β-gallium oxide, Ba replacing Ga, tetrahedrally coordinated Ga site, charge state -1, free-carrier scattering neglected, defect concentration 1 × 10²⁰ cm⁻³ / r2SCAN + T-matrix and Boltzmann transport (remark: this method missed its lab check on dopants that give free carriers) / mean phonon-defect scattering rate at 1.5 THz (mass perturbation only): 0.50 ns⁻¹ / mean phonon-defect scattering rate at 2 THz (mass perturbation only): 2.5 ns⁻¹ / mean phonon-defect scattering rate at 3 THz (mass perturbation only): 32 ns⁻¹ / mean phonon-defect scattering rate at 4 THz (mass perturbation only): 33 ns⁻¹ / mean phonon-defect scattering rate at 6 THz (mass perturbation only): 20 ns⁻¹
zinc telluride [F-43m, No. 216], Sb replacing Zn, 1E20 defects/cc, defect charge +1, free-carrier scattering off / HSE06 (partly with r2SCAN force constants) + T-matrix and Boltzmann transport (remark: the same calculation in r2SCAN missed its lab check on dopants that give free carriers; from a small supercell, whose images affect the defect strongly) / mean phonon-defect scattering rate at 0.5 THz (mass perturbation only): 0.021 ns⁻¹ / mean phonon-defect scattering rate at 1 THz (mass perturbation only): 0.82 ns⁻¹ / mean phonon-defect scattering rate at 1.5 THz (mass perturbation only): 14 ns⁻¹ / mean phonon-defect scattering rate at 2 THz (mass perturbation only): 9.0 ns⁻¹
4H-silicon carbide, Cd replacing C, polytype 4H, site C(h), charge state 0, 2 unpaired e⁻, defect conc. 1E20/cm³ / PBEsol (partly with r2SCAN force constants) + T-matrix and Boltzmann transport (remark: the same calculation in r2SCAN missed its lab check; leaves out scattering by the defect's spin or reorientation; from a small supercell, whose images affect the defect strongly) / mean phonon-defect scattering rate at 2 THz (mass perturbation only): 1.4 ns⁻¹ / mean phonon-defect scattering rate at 3 THz (mass perturbation only): 11 ns⁻¹ / mean phonon-defect scattering rate at 4 THz (mass perturbation only): 86 ns⁻¹ / mean phonon-defect scattering rate at 6 THz (mass perturbation only): 240 ns⁻¹ / mean phonon-defect scattering rate at 8 THz (mass perturbation only): 72 ns⁻¹ / mean phonon-defect scattering rate at 12 THz (mass perturbation only): 81 ns⁻¹